Calculated properties

L12 IrMn$_{3}$ [Pm$\bar{3}$m] by r2SCAN -> root-mean-square displacement of Mn along one axis at 0 K 0.041 Å, root-mean-square displacement of Ir along one axis at 0 K 0.029 Å
orthorhombic IrNbS$_{4}$ [Pmn2$_{1}$] by r²SCAN + spin-orbit coupling (remark: The undoped crystal's own electrons and holes change the coefficient by 10 μV/K or more up to 10¹⁸ per cm³ at 300 K, up to 10²⁰ at 600 K and up to 10²⁰ at 900 K, and the second set's often at heavier doping and lower temperature too. Those values, of which some even have their sign reversed, hang on the gap, and on giving electrons and holes the same relaxation time. r2SCAN usually makes a gap too narrow. HSE06 gives these bands a gap of 0.85 eV) -> ratio of a-axis electrical conductivity to relaxation time at 300 K without doping 0.0082 ×10¹⁸ per Ω m s, ratio of a-axis electrical conductivity to relaxation time at 600 K without doping 0.72 ×10¹⁸ per Ω m s, ratio of a-axis electrical conductivity to relaxation time at 900 K without doping 3.9 ×10¹⁸ per Ω m s, undoped electrical conductivity over relaxation time along the b axis at 300 K 0.0028 ×10¹⁸ per Ω m s, undoped electrical conductivity over relaxation time along the b axis at 600 K 0.17 ×10¹⁸ per Ω m s, undoped electrical conductivity over relaxation time along the b axis at 900 K 0.62 ×10¹⁸ per Ω m s
orthorhombic LaO$_{9}$V$_{3}$ [C222$_{1}$], conduction electrons by HSE06 + spin-orbit coupling -> thermopower S with 1e+18 carriers/cm³ at 300 K -647 μV K⁻¹, thermopower S with 1e+19 carriers/cm³ at 300 K -450 μV K⁻¹, thermopower S with 1e+20 carriers/cm³ at 300 K -257 μV K⁻¹, thermopower S with 1e+21 carriers/cm³ at 300 K -85 μV K⁻¹
Na5PuO6 [C2/m] by r2SCAN -> ΔE$_{f}$ -2.17 eV/atom
orthorhombic CdHg$_{2}$SSe$_{2}$ [Cmc2$_{1}$], conduction electrons by HSE06 + spin-orbit coupling -> thermopower S with 1e+18 carriers/cm³ at 600 K -239 μV K⁻¹, thermopower S with 1e+19 carriers/cm³ at 600 K -94 μV K⁻¹
orthorhombic copper zinc tin sulphide [Pmn2$_{1}$] by r2SCAN -> square of the largest thickness-shear coupling factor k 0.8 %, highest transverse thin-film piezoelectric coefficient e$_{31}$,f 0.28 C m⁻², maximum piezoelectric energy-harvesting figure of merit (FOM) 0.8 GPa
La3SbO3 [C2/m] by r2SCAN -> root mean square displacement (RMSD) of La along the crystallographic a axis at 298 K 0.085 Å, square root of the b-axis mean-square displacement of La at 298 K 0.077 Å, rms displacement of La along c at 298 K 0.085 Å, root mean square displacement (RMSD) of Sb along the crystallographic a axis at 298 K 0.095 Å, square root of the b-axis mean-square displacement of Sb at 298 K 0.086 Å, rms displacement of Sb along c at 298 K 0.093 Å
beta-technetium(III) chloride, calculated at 300 K by r²SCAN+rVV10 -> frequency below which phonons contribute 50% of κ$_{L}$ in 100 nm grains 64 cm⁻¹, frequency below which phonons contribute 90% of κ$_{L}$ in 100 nm grains 140 cm⁻¹
LaAl(BO3)2 [R-3] by r2SCAN -> rms displacement of O along c at 298 K 0.103 Å, rms vibrational amplitude of oxygen in a direction perpendicular to c at 298 K 0.084 Å
LaFe2SnO6 [P1] by r²SCAN+U -> mean vibrational wavenumber of the La sublattice 125 cm⁻¹, mean vibrational wavenumber of the Fe sublattice 227 cm⁻¹, mean vibrational wavenumber of the Sn sublattice 202 cm⁻¹, mean vibrational wavenumber of the O sublattice 409 cm⁻¹
orthorhombic silicon monophosphide, holes by r²SCAN + spin-orbit coupling -> thermopower S with 1e+18 carriers/cm³ at 600 K 637 μV K⁻¹, thermopower S with 1e+19 carriers/cm³ at 600 K 439 μV K⁻¹, thermopower S with 1e+20 carriers/cm³ at 600 K 246 μV K⁻¹, thermopower S with 1e+21 carriers/cm³ at 600 K 85 μV K⁻¹
monoclinic Ca$_{2}$MnO$_{7}$V [Cm] by r²SCAN+U and HSE06 -> frequency of the strongest IR mode 815 cm⁻¹, IR intensity of the most intense mode 2455 km/mol, ΣI_IR 10358 km/mol, highest polar LO phonon frequency 994 cm⁻¹